BiCu4Au8 (C2/m, #12), substitutional Cd impurity at the Au site (14-fold site), 1 of 16 replaced by HSE06 -> average DOS within approximately ±0.4 eV of the Fermi level 0.284 states/eV per atom
Al2Cu3Ti (P6_3/mmc, #194) by r²SCAN -> average DOS within approximately ±0.4 eV of the Fermi level 0.445 states/eV per atom
In3Pt2 (P-3m1, #164), substitutional Be impurity at the In site (11-fold site), 1 of 18 replaced by r²SCAN -> average DOS within approximately ±0.4 eV of the Fermi level 0.238 states/eV per atom
Co3FeMo (P1, #1) by r²SCAN -> average DOS within approximately ±0.4 eV of the Fermi level 0.845 states/eV per atom, degree of spin polarisation around E_F -38.53 %, Voigt–Reuss–Hill shear modulus 57.15 GPa, Young's modulus (Voigt–Reuss–Hill average) 156.5 GPa, max. atomic spin moment m_s 2.864 Bohr magnetons, Poisson's ratio (Voigt–Reuss–Hill average) 0.370